Computed values

Task: estimate the MACE-MPA-0+D3(BJ) (machine-learned potential) result for the Se_W⁰ defect in 2H-WSe2 (P6_3/mmc) (biaxially strained by +1% in the (0001) plane, supercell of 24 atoms, selenium-rich).
Answer: formation energy 1.61 eV

Q: What does PBEsol give for the vanadium nickel silicide VNiSi (F-43m)?
A: The formation energy is -0.35 eV/atom.

Q: What does PW91 give for ScAlBr6 (R-3)?
A: The mean electron effective mass is 1.36 m_e.

Task: estimate the PBE result for a 2D sheet of MnPSe3.
Answer: density of states within about 0.4 eV of the Fermi level 0.338 states/eV per atom, spin polarisation near the Fermi level 34.77 % and largest spin moment on one atom 3.910 μB